Computed values

DFT-r2SCAN gives Cl-for-Ni substitution at the (011) twin boundary of MnP-structure NiSi (solute coverage 1.51 atoms/nm²) a min. Cl-Ni interatomic distance, d_min of 2.17 Å, a min. Cl-Si interatomic distance, d_min of 2.21 Å, a Bader partial charge on the Cl solute of -0.83 e and a dilation normal to the GB plane relative to the clean GB of 0.24 Å.
r2SCAN ΔSCF on r2SCAN+rVV10 geometries predicts that an F atom (bonded to Ti of the surface; one of 4 alike) of reacted SF6 (split into F2S (with no bond to the surface) and 4 × F (on Ti)) on bare TiN(100) (coverage 0.86 per nm²) (remark: its lab check passed, but had no case like this; other products may be lower) has a F 1s core-level binding energy (CLBE, Fermi-level reference, aligned to one measured peak) of 683.74 eV.
HSE06 ΔSCF on r2SCAN+rVV10 geometries gives a surface O atom (bonded to 3 Zr, and to Zr of the adsorbate; 0.7 Å below the adsorbate-free surface's top heavy atom) beside the adsorbed product of the step (O)2Zr(C5H5)(NMe2)* + H2O → (O)2Zr(C5H5)(OH)* + HNMe2 (earlier: ZrCp(NMe2)3 binds at O-H and loses NMe2 as HNMe2, then the grafted group loses NMe2 as HNMe2 to another O-H) on hydroxylated (-111) face of monoclinic-phase ZrO2 bearing 4.5 bridging OH groups per square nanometer (adsorption density 0.75 nm⁻²) (remark: its lab check passed, but had no case like this; the product may have lower forms) an O 1s BE (vs. E_vac of the adsorbate-free surface, one-point calibration to experiment) of 534.68 eV and an E_B(O 1s) − E_B(substrate O 1s) of 0.05 eV.
DFT (LDA) predicts that Ce-substituted Pca2₁ Hf0.5Zr0.5O2, 6.25% of cation sites ((111) film, +3% biaxial strain, Hf15Zr15Ce2O64 SQS cell, homogeneous polarization switching via the tetragonal phase) (remark: not checked against measurements; the tetragonal structure is no minimum here, so the path may pass by others) has a polarization reversal barrier of 18.1 meV per formula unit, an energy of the switched state relative to the initial state, with the dopant sites unchanged of -9.7 meV per formula unit and a ½ΔP on switching, c-axis component of 44.3 μC cm⁻².
LAK + Boltzmann transport with a constant mean free path predicts that BaZnPb (P6_3/mmc) (r²SCAN geometry) (remark: the same calculation in r2SCAN missed its lab check; a component's sign depends on the scattering that is assumed; so anisotropic that a polycrystal's value can lie far from the mean) has an ordinary Hall coefficient R_0 at 295 K in a weak field parallel to a (negative for electron-like carriers) of -57.1 ×10⁻¹⁰ m³/C, an ordinary Hall coefficient R_0 in the low-field limit (T = 295 K, H ∥ c, negative for electrons) of -38.3 ×10⁻¹⁰ m³/C and an orientation-averaged normal Hall coefficient at 295 K (low field, negative for n-type conduction) of -50.9 ×10⁻¹⁰ m³/C.
r2SCAN+rVV10//rev-vdW-DF2 gives the reaction SiCl3CH3* → CH3* + SiCl3* on Si-terminated MnP-type RhSi(011) (axes b < a < c) (remark: not checked against measurements) a Δ_rE for separately adsorbed species of -1.00 eV.
harmonic transition-state theory on RPBE//rev-vdW-DF2 gives the cleavage of one Al–I bond of Al(acac)I2* to yield Al(acac)I* and I* on the Al/Co-terminated (110) surface of CoAl (acac: acetylacetonate) (remark: a pose with a barely broken bond is lower; the barrier may be far too high, as the path may not begin at the reactant's lowest pose) a log10(k_rev/s⁻¹) at 300 °C, per site at unit coverages of -5.5.
ωB97M-V/C-PCM//B3LYP-D4 with no outer waters gives the aqueous half-reaction [AsO2(OH)2]⁻ + 2 H⁺ + 2 e⁻ ⇌ [AsO(OH)2]⁻ + H2O (remark: the same calculation in ωB97M-V/SMD missed its lab check) a standard half-cell reduction potential versus SHE of 0.36 V.
r2SCAN+rVV10//rev-vdW-DF2 gives adsorbed CH3CH2CH2 on Ru(10-11) (remark: the same calculation in rev-vdW-DF2 missed its lab check) a formation energy ΔE_f with respect to gaseous CH4 and H2 of 1.02 eV.
r2SCAN molecular dynamics predicts that the recoil ejection of O from the surface of amorphous SiO2 with 1.4 free OH per nm² (kick along the outward normal to the O atom, which has 2 O-Si bonds to the surface and lies 0.64 Å below the highest atom, 1.45 nm² cell at 0 K, one trajectory after a recoil of 11.25 eV) (remark: a learned potential made the glass) has a net upward shift of the oxygen atom 4.75 fs into the trajectory of 0.54 Å, a net upward shift of the oxygen atom 10.37 fs into the trajectory of 1.06 Å, a net upward shift of the oxygen atom 18.17 fs into the trajectory of 1.58 Å, a net upward shift of the oxygen atom 27.17 fs into the trajectory of 2.01 Å, a net upward shift of the oxygen atom 40.67 fs into the trajectory of 2.51 Å and a net upward shift of the oxygen atom 57.17 fs into the trajectory of 3.01 Å.
optB88-vdW//rev-vdW-DF2 predicts that the ε-TaN(10-11) surface reaction TaNBr4(ad) + H(ad) → TaNBr3(ad) + HBr(ad) (N termination) (remark: this method puts whole depositions too far uphill) has a Δ_rE for separately adsorbed species of 1.42 eV.
optB86b-vdW on r2SCAN geometries gives interstitial Ru in V2AlC (P63/mmc) (remark: not checked against measurements) an E_sol(Ru) vs. bulk Ru of 2.87 eV.